Calculated properties

## an adlayer of PF3 on Ni/Si-terminated NiSi(010) (axes b < a < c), 1.16 nm² cell
r2SCAN+rVV10//rev-vdW-DF2 results
remark: not checked against measurements; the surface itself rearranges; at best metastable in rev-vdW-DF2; a forced packing, past saturation
E_ads per adsorbate at 6.9 nm⁻² (average, negative = bound): -0.73 eV

## chd (1,3-cyclohexadiene) adsorbed on Ru(0001), 1.02 nm² cell, chd: 1,3-cyclohexadiene
rev-vdW-DF2 results
remark: not checked against measurements; at best metastable in rev-vdW-DF2
E_ads per adsorbate at 1.0 nm⁻² (average, negative = bound): -2.48 eV

## overlayer of CO on Si-terminated CoSi2(111), lateral cell area: 1.12 nm²
optB88-vdW//rev-vdW-DF2 results
remark: not checked against measurements; at best metastable in rev-vdW-DF2; a forced packing, past saturation
E_ads per adsorbate at 13.5 nm⁻² (average, negative = bound): -0.52 eV

## NH3 adlayer on the Ru/Si-terminated RuSi(110) surface (CsCl structure), lateral cell area: 0.97 nm²
r2SCAN+rVV10//rev-vdW-DF2 results
remark: not checked against measurements; at best metastable in rev-vdW-DF2
E_ads per adsorbate at 7.2 nm⁻² (average, negative = bound): -0.57 eV